We ran r²SCAN on interstitial F in Sc3SbTe3 (I4132) and found that its binding energy (BE) of one additional F atom is 2.70 eV, its volume change on inserting one F atom is 18.5 Å^3 and its change in total magnetic moment of the cell on adding one F atom is 0.00 μB.